Simulation summary

compound  space group  theory  R(450 nm) [%]  R(550 nm) [%]  R(633 nm) [%]  R(650 nm) [%]
tetragonal VTi2Hf  P4/mmm, tetragonal  r²SCAN  47  48  49  50
tetragonal Al2Rh2CoCrTi2  P-4m2, tetragonal  r²SCAN  51  52  51  51
monoclinic IrLa4AsS2  P2/m, monoclinic  r2SCAN+rVV10  36  33  30  29
CaSc4Sb5  Immm  r2SCAN+rVV10  42  40  40  40
orthorhombic GaZn2Cu3  Cmmm, orthorhombic  r²SCAN  59  57  60  62
PdRh2Se4  C2/m  r²SCAN  46  52  53  53
trigonal SnGaPd4La2  P-3m1, trigonal  r²SCAN  36  33  46  50
Sc3Ru2Zn  P4/mmm  r²SCAN  43  45  46  46
Zr3Ru2In  P4/mmm  r²SCAN  50  56  57  58
hexagonal Al3Au2NiZr3  P-62m, hexagonal  r²SCAN  49  51  55  55
hexagonal Ag6La2Sr  P6/mmm, hexagonal  r²SCAN  47  61  64  65
cubic Ir4ZrCa  F-43m, cubic  r²SCAN  72  69  68  67
hexagonal Zr4Y3  P63/m, hexagonal  r²SCAN  59  60  57  57
cubic AlCo4Zr  F-43m, cubic  r²SCAN  52  55  59  60
orthorhombic AlCr3B4  Pmmm, orthorhombic  r²SCAN  44  50  50  50
orthorhombic Ga2YbSe4  Cccm, orthorhombic  r2SCAN+rVV10  26  24  23  23
orthorhombic MoV2B4  Immm, orthorhombic  r²SCAN  50  52  55  56
NbV2Fe3  P4/mmm  r²SCAN  52  49  54  56
orthorhombic AlGa2SrGe  Imm2, orthorhombic  r²SCAN  62  62  61  61
tetragonal In2ZnCo3  P4/mmm, tetragonal  r²SCAN  46  51  51  51
tetragonal Co2BaAsP  I4mm, tetragonal  r²SCAN  34  39  41  41
monoclinic Ga3Ir2La2  C2/m, monoclinic  r²SCAN  45  48  52  52
BaPt3Ag2  P6/mmm  r²SCAN  54  56  59  59
BaCu2Sn  P63/mmc  r²SCAN  43  49  53  54